Simulation summary

Formula & System & Functional & Remark & Initial-state chemical shift of the Zn 1s binding energy from its mean in the defect-free film [eV] & Initial-state contribution to the Zn 1s binding energy shift, referenced to the same atom with no defect present [eV] \\
\hline
low-density non-crystalline InGaZnO$_{4}$ (mass density 4.75 g/cm³) & Zn atom (bonded to 4 O; 3.52 Å from the defect) at an O vacancy holding one H (charge +1; as H on metal; the missing O was bonded to 2 In, 1 Ga and 1 Zn; nearest metals Ga at 2.0 Å, In at 2.0 Å, In at 2.5 Å, Zn at 2.8 Å and Zn at 3.5 Å) & r²SCAN & not checked against measurements; a learned potential made the glass; without the cell's charged background, about 0.2 eV higher per unit of positive charge; with the core hole its sign may differ & 0.47 & 0.06 \\